zinc-blende Ge₀.₅Si₀.₅, Ga substitutional on Ge (Ga_Ge), ordered cell, defect charge -1 | PBEsol | on-site force constant of Ga (in any direction) 10.6 eV/Å²
corundum (Al₂O₃), Ga substitutional on Al (Ga_Al), zero net charge | PBEsol | on-site force constant of Ga (softest direction) 16.9 eV/Å² | on-site force constant of Ga (intermediate direction) 22.0 eV/Å² | on-site force constant of Ga (stiffest direction) 22.0 eV/Å²